[r2SCAN] In6AlP5Sb2 (space group P1, No. 1): calculated largest Eg near the Fermi energy = 0.543 eV, calculated E_gap (HOMO-LUMO) = 0.543 eV
[r2SCAN] Zr6FeSi2 (space group P31m, No. 157), neutral Zr-site vacancy (14-fold site), 27-atom supercell: electronic DOS in a window of about ±0.4 eV centered on the Fermi energy = 0.932 states/eV per atom
[HSE06] PdCoNiRhO6 (space group R3): calculated energy gap = 1.35 eV
[HSE06] (11-20)-oriented Nb2AuC surface (space group R3m, No. 160), film thickness 9.4 Å (remark: doubtful: it includes the strain energy of another functional's geometry): specific surface energy = 2.35 J/m2
[PBEsol] AuSb (space group Fm-3m), (110) surface, 6.0 Å film (remark: doubtful): work function Φ = 4.54 eV
[r2SCAN] YbNiSb (space group F-43m, No. 216), Co atom occupying a Ni lattice site, sublattice concentration 1/8 (remark: 4f moments left out): electronic DOS in a window of about ±0.4 eV centered on the Fermi energy = 0.871 states/eV per atom, spin polarisation near the Fermi level = -12.33 %, total magnetization of the cell = 3.228 Bohr magnetons, maximum spin magnetic moment on a single atom = 1.867 Bohr magnetons
[PBEsol] Ta2NbN3 (space group P-6), Pb substituting for Nb, 1 in 6: substitution energy = 8.01 eV
[r2SCAN] Sr2NiGe2 (space group C2/m, No. 12): closest atom–atom distance = 2.418 Å
[r2SCAN] Co2Pt5Ni5 (space group C2/m, No. 12), neutral Co-site vacancy, 36-atom supercell: mean outward NN displacement Δr around the defect = -0.014 Å, maximum change in position of a host atom = 0.090 Å
[r2SCAN] Hf5Ga2Sb (space group Fmmm), neutral Sb-on-Ga antisite, 32-atom cell: mean outward NN displacement Δr around the defect = 0.070 Å, maximum change in position of a host atom = 0.136 Å
[HISS] (100)-oriented HgZn4S3Se2 surface (space group Imm2, No. 44), film thickness 7.9 Å: calculated energy gap = 2.88 eV
[r2SCAN] La5Zn3 (space group P4/mmm, No. 123), Ga atom occupying a Zn lattice site (site 1 of 2), sublattice concentration 1/12: unit-cell parameter a = 3.842 Å, length of lattice vector c = 15.62 Å, ⟨d⟩ from the doped site to its 8 NNs = 3.217 Å, per-atom volume change ΔV/V0 = -0.103 %
[HSE06] GaAl2N3, (010)-cut slab, around 14 Å thick, {110} surface in the parent cubic setting, substitutional B on the outermost Al sites: electron affinity (EA) = 3.32 eV
[PBEsol] HfNi2Si2 (space group I4/mmm, No. 139), Fe atom occupying a Si lattice site, sublattice concentration 1/10: substitution energy = 2.32 eV
[r2SCAN+rVV10] (10-10)-oriented Ca2Cu3Zn surface (space group P63/mmc, No. 194), film thickness 4.6 Å: electronic DOS in a window of about ±0.2 eV centered on the Fermi energy = 0.582 states/eV per atom
[v2-sregTM] PtTa2S4Se2 (space group C2/m, No. 12): calculated energy gap = 0.00 eV
[r2SCAN] PtSe2Br2, two-dimensional structure: ionization potential (IP) = 6.28 eV
[OFR2] ordered Ge0.5Si4.5C (space group Pmm2, No. 25): electronic DOS in a window of about ±0.4 eV centered on the Fermi energy = 0.053 states/eV per atom
[HSE06] Cs3PS3 (space group R3m): calculated largest Eg near the Fermi energy = 3.311 eV, calculated E_gap (HOMO-LUMO) = 3.311 eV
[PBEsol] (001)-oriented AlSiP3 surface (space group Pnma, No. 62), film thickness 6.1 Å: electron affinity (EA) = 4.04 eV
[HSEsol] Ni2Ge (space group P63/mmc), Mn substituting for Ni (11-fold site), 1 in 24: electronic DOS in a window of about ±0.4 eV centered on the Fermi energy = 0.366 states/eV per atom, spin polarisation near the Fermi level = 1.39 %, total magnetization of the cell = 4.071 Bohr magnetons, maximum spin magnetic moment on a single atom = 3.854 Bohr magnetons
[DD-RSH-CAM] TiGeO4 (space group P21212, No. 18), neutral O-site vacancy (next to 2 Ge and 1 Ti), 24-atom supercell: calculated largest Eg near the Fermi energy = 3.458 eV, calculated E_gap (HOMO-LUMO) = 3.458 eV
[BEEF-vdW] Hf2WTiO8 (space group Pm, No. 6), Cl atom occupying an O lattice site (site 6 of 8), sublattice concentration 1/16 (remark: doubtful: it includes the strain energy of another functional's geometry): substitution energy = 3.08 eV
[vdW-DF-cx] TiTa2Si2 (space group P4/mbm, No. 127), Ge atom occupying a Si lattice site, sublattice concentration 1/12: electronic DOS in a window of about ±0.4 eV centered on the Fermi energy = 0.362 states/eV per atom